Computed values

When an O vacancy decorated with 2 H atoms in the interfacial region of amorphous Al2O3 on monolayer MoS2 (1.5 Å into the amorphous Al2O3 from interface 1) is calculated with r2SCAN+rVV10 (remark: one site in one model; includes a wider rearrangement of the stack; a lower structure may be missing; not checked against measurements), the binding energy (positive if bound) relative to 2 separate atoms of interstitial H 6.5 Å into the amorphous Al2O3 (Fermi level at the CBM of monolayer MoS2) is 0.36 eV.